Crystal & Case & Method & Remark & Result \\
\hline
Cu solute at the Σ9 (114)[1$\bar{1}$0] STGB in fcc Ir & solute coverage 0.8 atoms/nm² & RPBE & the same calculation in r2SCAN missed its lab check; a lower structure may exist & segregation energy from its most stable site in bulk Ir (negative if bound) (most stable site) -0.44 eV \\
C diffusion along the coincidence interface of Ir(111) with N-terminated wurtzite AlN(000-1) & 4:3 lattice match, 30° rotation, strains of 1% and 1% in AlN & r2SCAN & this method missed its lab check; an idealized interface & segregation energy from its most stable site in bulk Ir (negative if bound) -1.71 eV \\
Zr diffusion along the Ir(111)/Ti-terminated TiN(111) coincidence interface & 16:13 lattice match, 13.9° rotation, strains of 0.8% and 0.8% in TiN & RPBE & the same calculation in r2SCAN missed its lab check; an idealized interface; metastable, as the host can rebuild around the defect & segregation energy from its most stable site in bulk Ir (negative if bound) 0.00 eV \\
H diffusion along the coincidence interface of Ir(111) with two sheets of graphene & 13 surface cells on 16 of graphene, rotated 13.9°, with graphene strained by -0.5% and -0.5% & rev-vdW-DF2 & the same calculation in r2SCAN missed its lab check; an idealized interface & segregation energy from its most stable site in bulk Ir (negative if bound) -1.38 eV \\